Calculated properties

Formula, Space group, System, Method, Vacuum work function [eV]
AuGaMg6, I4/mmm, "(100) surface, t_film = 9.8 Å", AM05, 3.41